We ran DFT-PBEsol on the (001) surface plane of anatase HfO₂ (5.2 Å thick layer) and found that its surface energy σ is 1.36 J/m².

When the (100) surface plane of ZnSiO₃ in C2/m, no. 12 (5.9 Å thick layer) is calculated with DFT-PBE, the E_vac − E_CBM is 4.09 eV.